Calculated properties

* hydrogenated amorphous silicon carbonitride (SiCN:H) with 21% H (modelled as Si46N32C26H28), reaction Si-H + H2O → Si-OH + H2 of one molecule with one Si-H bond, at one 1.49 Å bond picked as typical, with the attacked Si bonded to 1 H, 1 N and 2 C, and the leaving H to 1 Si: r2SCAN+rVV10 (remark: barely checked against measurements; the glass is a bond-switching model; this glass's gap and easiest reactions may be those of defects; probably about 0.2 eV too low, to judge by coupled cluster on molecules) ΔE‡ (relative to the separated gas molecule and glass) 1.35 eV